Computed values

1. Zr4MoGe3 in P-31m: DFT-PBEsol resistivity at 300 K of a square wire 8 nm wide 77.1 μΩ cm